DFT results

Crystal; Space group; Functional; Lowest optical phonon at the zone centre (negative if imaginary) [cm⁻¹]
CdMnCr4Se8; F-43m; PBEsol; 80.28